DFT results

Q: What does PBEsol give for tetragonal Cu-Ni-Al compound Cu<sub>2</sub>NiAl (space group I4/mmm)?
A: The net spin moment is 0.00 Bohr magnetons per atom.

Q: What does r2SCAN+rVV10 give for orthorhombic AtGdS (space group Pmmn)?
A: The calculated density is 6.07 g/cc and the energy above the lowest-energy combination of other phases is 24 meV per atom.

Task: estimate the r²SCAN result for Mg3Pt5Ge (space group P4/nmm).
Answer: ΔH<sub>f</sub> -0.73 eV per atom

Q: What does DD-r2SCANH with spin-orbit coupling give for ZnGe(BO3)2 (space group R-3)?
A: The DD-r²SCANH direct–fundamental gap difference E<sub>g</sub>,dir − E<sub>g</sub> is 0.12 eV.

Q: What does r²SCAN give for TlZr2CSe2 (space group P-3m1)?
A: The net spin moment is 0.00 Bohr magnetons per atom.

Task: estimate the r²SCAN result for triclinic lithium niobium oxide (Li<sub>6</sub>Nb<sub>2</sub>O<sub>7</sub>) (space group P-1).
Answer: calculated density 3.83 g/cc, energy above the lowest-energy combination of other phases 66 meV per atom and cohesion energy 5.25 eV per atom

Task: estimate the r2SCAN+rVV10 result for orthorhombic cesium palladium antimonide (CsPd<sub>2</sub>Sb) (space group Pmmn).
Answer: net spin moment 0.00 Bohr magnetons per atom

Task: estimate the DD-r2SCANH with spin-orbit coupling result for rhombohedral potassium bismuth oxide (KBiO<sub>3</sub>) (space group R-3).
Answer: DD-r²SCANH direct–fundamental gap difference E<sub>g</sub>,dir − E<sub>g</sub> 0.08 eV

Q: What does r2SCAN+rVV10 give for tetragonal AcAsBa<sub>4</sub>S<sub>4</sub> (space group I4/m)?
A: The volume is 32.8 A^3/atom.

Task: estimate the r²SCAN result for cubic Pd-Ta-Ga compound Pd<sub>2</sub>TaGa (space group Fm-3m).
Answer: calculated density 12.38 g/cc, energy above the lowest-energy combination of other phases 161 meV per atom, cohesion energy 5.11 eV per atom and total DOS at the Fermi energy 0.44 per eV per atom

Q: What does r²SCAN give for orthorhombic C<sub>6</sub>CdTe<sub>4</sub>TlZr<sub>12</sub> (space group Amm2)?
A: The ΔH<sub>f</sub> is -0.91 eV per atom.

Task: estimate the r²SCAN result for tetragonal Mn-Al compound Mn<sub>5</sub>Al<sub>8</sub> (121) (space group I4/m) (slab: large).
Answer: DFT-r2SCAN adsorption energy of atomic fluorine -1.87 eV